DFT results

We ran RPBE-D3//r²SCAN+rVV10 on SiMe2(NMe2)2 adsorbed on amorphous SiO2 with 4.1 F per nm² (coverage 0.69 per nm², intact) (remark: not checked against measurements; one small patch, and a learned potential made the glass; the surface is metastable, as it has a lower form) and found that its E$_{ad}$ (negative values indicate attraction to the surface) is -0.65 eV.
We ran r²SCAN+rVV10 on TaCl$_5$ on 2×1-reconstructed Si$_{0.5}$Ge$_{0.5}$(100) with both atoms of each dimer capped by one H (coverage 0.82 per nm², intact) (remark: not checked against measurements; one random arrangement of the alloy) and found that its E$_{ad}$ (negative values indicate attraction to the surface) is -0.81 eV.
We ran ωB97M-V//r²SCAN+rVV10 on HNMe2 adsorbed on fluorinated monoclinic ZrO2(-111), with 18.0 F per nm² (coverage 0.75 per nm², intact) (remark: not checked against measurements; the surface is metastable, as it has a lower form; a bond of the surface opens) and found that its E$_{ad}$ (negative values indicate attraction to the surface) is -1.44 eV.
When BCl$_3$ adsorbate on a fluorinated α-Al$_2$O$_3$(0001) slab, 15.3 bridging F atoms/nm² (coverage 0.73 per nm², intact) is calculated with rev-vdW-DF2//r²SCAN+rVV10 (remark: not checked against measurements), the E$_{ad}$ (negative values indicate attraction to the surface) is -0.26 eV.
When OH adsorbed on the clean C54 TiSi$_2$(001) surface (coverage 0.64 per nm², intact) is calculated with RPBE (remark: not checked against measurements; the thin slab distorts; the surface is metastable, as it has a lower form), the E$_{ad}$ (negative values indicate attraction to the surface) is -4.01 eV.
We ran optB88-vdW//rev-vdW-DF2 on ring fragment cyclo[C(CH$_2$CH$_3$)(SiH$_3$)CHCHCHCH] adsorbed on the Si-terminated NiSi$_2$(111) facet (remark: the same calculation in rev-vdW-DF2 missed its lab check) and found that its adsorption energy, with more negative values meaning stronger binding is -0.97 eV and its formation energy E$_f$ with respect to gaseous CH$_4$, SiH$_4$ and H$_2$ is 6.21 eV.
We ran r²SCAN+rVV10 on EtOH adsorbed on a free monolayer of WS2 (coverage 0.72 per nm², intact) (remark: not checked against measurements) and found that its E$_{ad}$ (negative values indicate attraction to the surface) is -0.29 eV.
When SiMe4 adsorbed on bare NiSi(010), in the setting Pnma, whose b is the shortest axis (coverage 0.89 per nm², intact) is calculated with rev-vdW-DF2 (remark: not checked against measurements; the thin slab distorts; the surface is metastable, as it has a lower form), the E$_{ad}$ (negative values indicate attraction to the surface) is -0.36 eV.
We ran vdW-DF2 on SiMeCl3 adsorbed on bare CoSi2(111), ending in a Si-Co-Si trilayer (coverage 0.91 per nm², intact) (remark: not checked against measurements; at best metastable, as a reacted form is lower in r2SCAN+rVV10) and found that its E$_{ad}$ (negative values indicate attraction to the surface) is -0.39 eV.
When SO2 adsorbed on hydroxylated anatase TiO2(001), with 4.7 terminal OH per nm² (coverage 0.78 per nm², intact) is calculated with ωB97M-V//r²SCAN+rVV10 (remark: not checked against measurements; the real surface's reconstruction is left out), the E$_{ad}$ (negative values indicate attraction to the surface) is -0.51 eV.
When Al(C$_2$H$_5$)$_2$I* on Al-terminated Al$_3$Ta(110) is calculated with RPBE//rev-vdW-DF2 (remark: the same calculation in rev-vdW-DF2 missed its lab check; some starts fell apart, so it may be short-lived), the adsorption energy, with more negative values meaning stronger binding is -0.58 eV and the formation energy (reference phases: Al(s), CH$_4$(g), HI(g), H$_2$(g)) is 1.64 eV.
We ran RPBE//rev-vdW-DF2 on I2 on Si-terminated MnP-type RhSi(011), axes b < a < c (remark: the same calculation in rev-vdW-DF2 missed its lab check; some starts fell apart, so it may be short-lived) and found that its adsorption energy, with more negative values meaning stronger binding is -0.61 eV and its E$_{form}$ using HI gas and H$_2$ gas as references is -0.53 eV.
We ran rev-vdW-DF2//r²SCAN+rVV10 on AlMe2(OiPr) adsorbed on bare monoclinic HfO2(-111) (coverage 0.76 per nm², intact) (remark: not checked against measurements; counts from the monomer, though the vapour can be largely dimers) and found that its E$_{ad}$ (negative values indicate attraction to the surface) is -2.98 eV.
When H$_2$O$_2$/β-Si$_3$N$_4$(0001) with 6.0 OH and 6.0 NH per nm² (coverage 0.67 per nm², intact) is calculated with rev-vdW-DF2//r²SCAN+rVV10 (remark: not checked against measurements; the surface is metastable, as it has a lower form), the E$_{ad}$ (negative values indicate attraction to the surface) is -0.62 eV.
We ran ωB97M-V//r²SCAN+rVV10 on HfBr$_4$ adsorbed on silicon (100)-(2×1) terminated with one H per dimer atom (coverage 0.85 per nm², intact) (remark: not checked against measurements) and found that its E$_{ad}$ (negative values indicate attraction to the surface) is -0.60 eV.
When O$_3$ adsorbate on hydroxylated rutile SnO$_2$(110) with surface densities of 4.7 nm⁻² terminal OH and 4.7 nm⁻² bridging OH (coverage 0.78 per nm², intact) is calculated with HSE06-D3//r²SCAN+rVV10 (remark: not checked against measurements; depends on the slab's thickness), the E$_{ad}$ (negative values indicate attraction to the surface) is -0.20 eV.
We ran HSE06-D3//r²SCAN+rVV10 on O$_2$/OH:4H-SiC(0001), with each top-layer Si bonded to a single OH (coverage 1.02 per nm², intact) (remark: not checked against measurements; an idealized termination) and found that its E$_{ad}$ (negative values indicate attraction to the surface) is -0.09 eV.
When AlI3 adsorbed on bare Cu(111) (coverage 1.14 per nm², intact) is calculated with vdW-DF2 (remark: the same calculation in r2SCAN+rVV10 missed its lab check; partly dissociated, with a bond stretched by over 18%; counts from the monomer, though the vapour can be largely dimers), the E$_{ad}$ (negative values indicate attraction to the surface) is -1.24 eV.
We ran optB88-vdW//rev-vdW-DF2 on SiH$_4$* on Si-terminated NbSi$_2$(10$\bar{1}$2) (remark: the same calculation in rev-vdW-DF2 missed its lab check; some starts fell apart, so it may be short-lived) and found that its adsorption energy, with more negative values meaning stronger binding is -0.69 eV.
When RuO4 adsorbed on AlN(0001), with NH2 on three in four of the top Al atoms and NH3 on the rest (coverage 1.00 per nm², intact) is calculated with HSE06-D3//r²SCAN+rVV10 (remark: not checked against measurements; the gap nearly closes, so it's sensitive to the cell and method; the slab has an unscreened polarization field), the E$_{ad}$ (negative values indicate attraction to the surface) is -0.40 eV.
We ran RPBE-D3//r²SCAN+rVV10 on clean beta-phase Ga2O3(010) substrate after Mo(CO)6 adsorption (molecular adsorbate, areal density 0.73 nm⁻²) (remark: not checked against measurements; the surface is metastable, as it has a lower form) and found that its E$_{ad}$ (negative values indicate attraction to the surface) is -0.69 eV.
We ran rev-vdW-DF2 on (2,4-dimethylpentadienyl)(ethylcyclopentadienyl)ruthenium adsorbed on bare Mo(110) (coverage 0.89 per nm², intact) (remark: the same calculation in r2SCAN+rVV10 missed its lab check; partly dissociated, with a bond stretched by over 18%) and found that its E$_{ad}$ (negative values indicate attraction to the surface) is -3.19 eV.
We ran rev-vdW-DF2//r²SCAN+rVV10 on iPrOH adsorbed on bare MgO(100) (coverage 0.71 per nm², intact) and found that its E$_{ad}$ (negative values indicate attraction to the surface) is -0.70 eV.
We ran vdW-DF2 on SiMe3(OH) adsorbed on bare Co(0001) (coverage 1.19 per nm², intact) (remark: the same calculation in r2SCAN+rVV10 missed its lab check) and found that its E$_{ad}$ (negative values indicate attraction to the surface) is -0.54 eV.
We ran vdW-DF2 on SiMe3Cl adsorbed on W(110), with half a layer of O in threefold hollows (2×1) (coverage 0.88 per nm², intact) (remark: not checked against measurements; at best metastable, as a reacted form is lower in r2SCAN+rVV10) and found that its E$_{ad}$ (negative values indicate attraction to the surface) is -0.49 eV.
When CF$_2$ on bare h-La$_2$O$_3$(0001) (coverage 0.83 per nm², intact) is calculated with rev-vdW-DF2//r²SCAN+rVV10 (remark: not checked against measurements; at best metastable, as a reacted form is lower in r2SCAN+rVV10), the E$_{ad}$ (negative values indicate attraction to the surface) is -1.74 eV.
When Hf(OMe)4 adsorbed on bare RuO2(110) (coverage 0.85 per nm², intact) is calculated with rev-vdW-DF2 (remark: the same calculation in r2SCAN+rVV10 missed its lab check; counts from the monomer, though the vapour can be largely dimers), the E$_{ad}$ (negative values indicate attraction to the surface) is -3.60 eV.
We ran rev-vdW-DF2 on CpH adsorbed on Mo/N-terminated β-Mo2N(001) (remark: this method missed its lab check) and found that its adsorption energy, with more negative values meaning stronger binding is -2.72 eV and its E$_{form}$ using CH$_4$ gas and H$_2$ gas as references is 3.28 eV.
When Ta(NMe2)5 adsorbed on bare InP(110) (coverage 0.68 per nm², intact) is calculated with HSE06-D3//r²SCAN+rVV10 (remark: the same calculation in r2SCAN+rVV10 missed its lab check), the E$_{ad}$ (negative values indicate attraction to the surface) is -1.67 eV.
We ran optB88-vdW//rev-vdW-DF2 on SiBr$_2$* on Si-terminated Mo$_5$Si$_3$(110) (remark: the same calculation in rev-vdW-DF2 missed its lab check) and found that its adsorption energy, with more negative values meaning stronger binding is -2.63 eV and its formation energy E$_f$ with respect to gaseous HBr, SiH$_4$ and H$_2$ is -2.90 eV.
We ran r²SCAN+rVV10//rev-vdW-DF2 on AlH2(iPr-amd) adsorbed on Al/Co-terminated CoAl(110) (iPr-amd: N,N'-diisopropylacetamidinate) (remark: the same calculation in rev-vdW-DF2 missed its lab check; the slab's lower magnetic state isn't used) and found that its adsorption energy, with more negative values meaning stronger binding is -4.45 eV and its formation energy (reference phases: Al(s), CH$_4$(g), NH$_3$(g), H$_2$(g)) is 2.72 eV.
We ran HSE06-D3//r²SCAN+rVV10 on CO adsorbed on Ge(100)-(2×1), with one H on each dimer atom (coverage 0.78 per nm², intact) (remark: not checked against measurements) and found that its E$_{ad}$ (negative values indicate attraction to the surface) is -0.21 eV.